When Al₃CuPtNi (Pmm2) is calculated with LAK, the electronic density of states near the Fermi level (within about 0.2 eV) is 0.413 states/eV per atom.
We ran GGA-PBEsol on BiTi₂Nb₂Sb (I4mm) and found that its electronic density of states near the Fermi level (within about 0.2 eV) is 0.810 states/eV per atom, its polycrystalline shear modulus in the Voigt-Reuss-Hill approximation is 16.83 GPa, its Young's modulus (Voigt–Reuss–Hill average) is 47.61 GPa, its elastic stiffness coefficient c11 is 100.7 GPa, its elastic stiffness coefficient c12 is 71.93 GPa and its elastic stiffness coefficient c13 is 118.5 GPa.
We ran optB88-vdW on W₂N₃ (P6₃/mmc) (at 3 GPa) and found that its electronic density of states near the Fermi level (within about 0.2 eV) is 0.393 states/eV per atom.
We ran vdW-DF3-opt1 on Ga₂Ti (Cmmm) and found that its electronic density of states near the Fermi level (within about 0.2 eV) is 0.410 states/eV per atom.
When HgO (P6₃mc) is calculated with LDA, the electronic density of states near the Fermi level (within about 0.2 eV) is 0.089 states/eV per atom.
When Ni₄Pt₄MnFe (P4mm) is calculated with HSE (remark: not the ground state), the electronic density of states near the Fermi level (within about 0.2 eV) is 0.330 states/eV per atom, the spin polarization near EF is -37.73 % and the maximum atom-resolved spin moment is 4.352 μB.
We ran r²SCAN on FeZr₂Si₂ (C2/m) (-0.5% axial strain in the [001] direction) and found that its electronic density of states near the Fermi level (within about 0.2 eV) is 0.477 states/eV per atom, its strain energy is 0.290 meV/atom and its axial stress under uniaxial loading (tensile positive) is -1.271 GPa.
We ran rev-vdW-DF2 on NbWMoSe6 (P3m1) (on the lattice of NbWMoS6) and found that its electronic density of states near the Fermi level (within about 0.2 eV) is 0.333 states/eV per atom.
When FeUS₃ (Cmcm) is calculated with BEEF-vdW, the electronic density of states near the Fermi level (within about 0.2 eV) is 1.038 states/eV per atom, the spin polarization near EF is 94.16 % and the maximum atom-resolved spin moment is 1.959 μB.
When PbY₃C (Pm3̄m) ((110)-plane biaxial strain: +1.6%, cell clamped out of plane) is calculated with HSE, the electronic density of states near the Fermi level (within about 0.2 eV) is 0.393 states/eV per atom.
When LuGeTeO₆ (P312) (same cell size and shape as LaGeTeO₆) is calculated with WC (remark: doubtful: the average over energy may be far from the value at the Fermi level itself, and can even change the other way), the electronic density of states near the Fermi level (within about 0.2 eV) is 0.508 states/eV per atom.
When AlZn₇Na₂ (P4̄m2) is calculated with r²SCAN, the electronic density of states near the Fermi level (within about 0.2 eV) is 0.438 states/eV per atom.
When TaTi5Fe2 (P-4m2) is calculated with r²SCAN, the electronic density of states near the Fermi level (within about 0.2 eV) is 1.278 states/eV per atom.
We ran GGA-PBEsol on CdO (Fm-3m) (+1.6% biaxial strain in the (001) plane) and found that its electronic density of states near the Fermi level (within about 0.2 eV) is 0.188 states/eV per atom, its average Fermi velocity is 2.348 10⁵ m/s, its strain energy is 3.906 meV/atom and its half-trace of the in-plane stress tensor (compression negative) is 2.961 GPa.
We ran optB88-vdW on Al₅NiAgRh (P3m1) (at 2 GPa) and found that its electronic density of states near the Fermi level (within about 0.2 eV) is 0.232 states/eV per atom.
We ran WC on TiNiZn4Cd2 (P4/mmm) (on the lattice of MnNiZn4Cd2) and found that its electronic density of states near the Fermi level (within about 0.2 eV) is 0.377 states/eV per atom.
We ran TM on Cu4AgSn (C2) and found that its electronic density of states near the Fermi level (within about 0.2 eV) is 0.284 states/eV per atom.
We ran HSE on AgPtCuAl5 (P4mm) (-0.75% uniaxial strain along [001]) and found that its electronic density of states near the Fermi level (within about 0.2 eV) is 0.244 states/eV per atom.
We ran GGA-PBEsol on TiTaO4 (I-4m2) (+1.6% biaxial strain in the (001) plane) and found that its electronic density of states near the Fermi level (within about 0.2 eV) is 0.612 states/eV per atom, its spin polarization near EF is 65.43 %, its maximum atom-resolved spin moment is 0.517 μB, its strain energy is 5.971 meV/atom and its half-trace of the in-plane stress tensor (compression negative) is 5.399 GPa.
We ran revTPSS on Ta4Mo3 (I4/mmm) (+2% uniaxial strain along [100]) and found that its electronic density of states near the Fermi level (within about 0.2 eV) is 0.801 states/eV per atom, its strain energy is 4.353 meV/atom and its axial stress under uniaxial loading (tensile positive) is 4.798 GPa.
We ran LDA on TaN (P6₃mc) and found that its electronic density of states near the Fermi level (within about 0.2 eV) is 0.222 states/eV per atom.
When Bi₄In₂CuNi (P3m1) (same cell size and shape as AuCuIn₂Bi₄) is calculated with GGA-PBEsol, the electronic density of states near the Fermi level (within about 0.2 eV) is 0.653 states/eV per atom.
We ran r²SCAN on Co₃Ag₃Mo₂ (Amm2) (-3% axial strain in the [010] direction) and found that its electronic density of states near the Fermi level (within about 0.2 eV) is 0.687 states/eV per atom, its spin polarization near EF is 28.01 % and its maximum atom-resolved spin moment is 1.510 μB.
When GaNi₅P (P4/mmm) is calculated with HSE, the electronic density of states near the Fermi level (within about 0.2 eV) is 0.102 states/eV per atom, the polycrystalline shear modulus in the Voigt-Reuss-Hill approximation is 99.79 GPa, the Young's modulus (Voigt–Reuss–Hill average) is 257.2 GPa, the elastic stiffness coefficient c11 is 310.9 GPa, the elastic stiffness coefficient c12 is 163.4 GPa and the elastic stiffness coefficient c13 is 139.5 GPa.
When Fe6PtPdNi2 (P4mm) is calculated with HSE, the electronic density of states near the Fermi level (within about 0.2 eV) is 0.401 states/eV per atom, the spin polarization near EF is -47.95 % and the maximum atom-resolved spin moment is 3.366 μB.
When Ta₂Sn₃Zr₃N₂ (Fmmm) is calculated with HISS, the electronic density of states near the Fermi level (within about 0.2 eV) is 0.385 states/eV per atom.
When HgZn₃MnZr (R3m) (uniaxial [0001] strain of +2.4%, laterally clamped) is calculated with AM05, the electronic density of states near the Fermi level (within about 0.2 eV) is 0.553 states/eV per atom, the spin polarization near EF is -28.04 % and the maximum atom-resolved spin moment is 2.614 μB.
When Ti4RuRh (P4/mmm) is calculated with AM05+SOC, the electronic density of states near the Fermi level (within about 0.2 eV) is 0.795 states/eV per atom.
We ran WC on Ta2MoGe2Si4 (C2) (at 6 GPa) and found that its electronic density of states near the Fermi level (within about 0.2 eV) is 0.314 states/eV per atom.
We ran r2SCAN+SOC on TiWTe₄ (Cm) and found that its electronic density of states near the Fermi level (within about 0.2 eV) is 0.614 states/eV per atom.
When LaN2 (Fm-3m) is calculated with rSCAN, the electronic density of states near the Fermi level (within about 0.2 eV) is 1.396 states/eV per atom and the average Fermi velocity is 3.022 10⁵ m/s.
We ran rMS-RPBEl on Ga2AlN2P (P3m1) (at 5 GPa) and found that its electronic density of states near the Fermi level (within about 0.2 eV) is 0.081 states/eV per atom.